Calculated properties

r²SCAN predicts that orthorhombic Al₂Cu₅Ni (Pbam) has a reflectance trough wavelength of 480 nm and a reflectance at the dip minimum of 46 %.
r²SCAN gives hexagonal Bi₂FeSc₆ (P-62m) a reflectance trough wavelength of 410 nm and a reflectance at the dip minimum of 40 %.
r²SCAN predicts that orthorhombic Cu₃In (Pmmn) has a reflectance trough wavelength of 480 nm and a reflectance at the dip minimum of 38 %.
r2SCAN+rVV10 predicts that orthorhombic AgCuSe₄Sn₂ (Fmm2) has a reflectance trough wavelength of 460 nm and a reflectance at the dip minimum of 28 %.
r2SCAN+rVV10 gives orthorhombic La₃ScSe₄ (Cmmm) a reflectance trough wavelength of 400 nm and a reflectance at the dip minimum of 10 %.
r²SCAN predicts that orthorhombic BaGePPt₃ (Cmcm) has a reflectance trough wavelength of 520 nm and a reflectance at the dip minimum of 42 %.
r²SCAN predicts that tetragonal GeRhSi₂Sr (I4mm) has a reflectance trough wavelength of 460 nm and a reflectance at the dip minimum of 42 %.
r²SCAN gives MnCo3C (Pm-3m) a reflectance trough wavelength of 680 nm and a reflectance at the dip minimum of 48 %.
r²SCAN gives orthorhombic CaGe₂Mg (Pnma) a reflectance trough wavelength of 670 nm and a reflectance at the dip minimum of 40 %.
r²SCAN gives rhombohedral AgAu₆Ba₂Ga (R-3m) a reflectance trough wavelength of 650 nm and a reflectance at the dip minimum of 53 %.
r²SCAN predicts that Sc (P63/mmc) has a reflectance trough wavelength of 530 nm and a reflectance at the dip minimum of 48 %.
r²SCAN gives cubic AgAuHfZn (F-43m) a reflectance trough wavelength of 480 nm and a reflectance at the dip minimum of 37 %.
r²SCAN gives NiCu2Al6 (Immm) a reflectance trough wavelength of 560 nm and a reflectance at the dip minimum of 24 %.
r²SCAN gives SrIr3Sn2 (P6/mmm) a reflectance trough wavelength of 680 nm and a reflectance at the dip minimum of 57 %.
r²SCAN gives Mg3ZrIn4 (I4/mmm) a reflectance trough wavelength of 660 nm and a reflectance at the dip minimum of 61 %.
r²SCAN gives cubic AlFeIr₂ (Fm-3m) a reflectance trough wavelength of 410 nm and a reflectance at the dip minimum of 52 %.
r²SCAN predicts that Y4RuZn3 (P4/mmm) has a reflectance trough wavelength of 460 nm and a reflectance at the dip minimum of 44 %.
r²SCAN gives tetragonal AlGa₂ (P4/mmm) a reflectance trough wavelength of 470 nm and a reflectance at the dip minimum of 72 %.
r²SCAN predicts that tetragonal Fe₅V (P4/mmm) has a reflectance trough wavelength of 500 nm and a reflectance at the dip minimum of 51 %.
r²SCAN gives tetragonal GeIr₄TiZn₂ (P4/mmm) a reflectance trough wavelength of 400 nm and a reflectance at the dip minimum of 49 %.
r²SCAN predicts that NbPdSn (P63/mmc) has a reflectance trough wavelength of 570 nm and a reflectance at the dip minimum of 43 %.
r²SCAN predicts that Ba3Ag2Ga2 (C2/m) has a reflectance trough wavelength of 440 nm and a reflectance at the dip minimum of 38 %.
r²SCAN predicts that Ba2Au2Al6Si3 (I4mm) has a reflectance trough wavelength of 650 nm and a reflectance at the dip minimum of 52 %.
r²SCAN gives Mg6Zn5Ga (Cmmm) a reflectance trough wavelength of 510 nm and a reflectance at the dip minimum of 70 %.